1. triclinic C22H32CuF2N4O6 [#2]: r2SCAN+rVV10 formation energy -0.35 eV/atom
2. monoclinic CaMn8O16 [#7]: r2SCAN+U formation energy -2.02 eV/atom